DFT results

rhombohedral Ti₅Zr₂N₇ (space group #166), substitutional Pb on the Ti site (Pb_Ti) (site 3 of 3), 20% Pb-doped by DFT-r2SCAN => mean distance from the doped site to its 6 nearest neighbours 2.930 Å, change in volume per atom 15.51 %
MgCaSbI, substitutional Ag on the Ca site (Ag_Ca) in a sheet, on 1 of 8 sublattice sites by DFT-PBEsol (remark: doubtful: a label or description may not fit the structure that was computed) => mean distance from the doped site to its 6 nearest neighbours 2.863 Å